Calculations on LiAcFeH6 in P3m1 (-1% uniaxial strain along [0001]) with DFT-PBEsol (remark: doubtful) yield a mh* (harmonic average over directions) of 6.180 m_e.

Calculations on AuPF6 in Fm-3m with DFT (LDA) (remark: doubtful) yield a mh* (harmonic average over directions) of 3.295 m_e.